First-principles data

At the r2SCAN-D4//rev-vdW-DF2 level, the sublimation of Mo2Cl10 (molecular crystal, sp. gr. P21/c, Z(primitive) = 4) (remark: the same calculation in rev-vdW-DF2 missed its lab check on differences between like compounds; the crystal's electronic state is unsure) shows a static energy of sublimation ΔE_sub, phonons and molecular vibrations excluded of 108.4 kJ mol⁻¹, a sublimation enthalpy ΔH_sub at 298 K of 103.8 kJ mol⁻¹ and a D4 London dispersion contribution to the sublimation energy (no vibrations) of 73.2 kJ mol⁻¹. At the PBE0-D4//rev-vdW-DF2 level, solid Ti(C8H14NO2)2(OtBu)2 (C8H14NO2 has SMILES CC1(C)COC(C(C)(C)[O-])=N1) (molecular crystal, SG P21/c, 4 f.u./primitive cell, hypothetical packing from the Zr analog, disordered structure modeled as ordered) (remark: the same calculation in rev-vdW-DF2 missed its lab check on differences between like compounds) shows a static energy of sublimation ΔE_sub, phonons and molecular vibrations excluded of 111.4 kJ mol⁻¹, an enthalpy of sublimation at 298 K, estimated as the static sublimation energy minus 2RT of 106.5 kJ mol⁻¹ and a D4 London dispersion contribution to the sublimation energy (no vibrations) of 130.9 kJ mol⁻¹.